9R-BaRuO3 in R-3m, double counting: fixed, bands: r2scan, kelvin: 600 by r²SCAN+DMFT at 600 K with a fixed double counting, paramagnetic, with an assumed rate for phonons (remark: with mostly assumed scattering) → paramagnet's resistivity at 600 K by DMFT 376 μΩ cm
C15 ZrV2 in Fd-3m, (100) surface by DFT-PBEsol → surface energy 2.28 J/m2